{"compound": "Au2MgCa (1 1 0)", "space_group": "P4/mmm, tetragonal", "system": "thickness t = 9.7 Å", "method": "HISS+SOC", "calculated band gap [eV]": 0.00}
{"compound": "TlSr", "system": "(110) surface slab, thickness ~8 Å, Li replacing the outermost Sr atoms", "method": "r²SCAN", "calculated band gap [eV]": 0.00}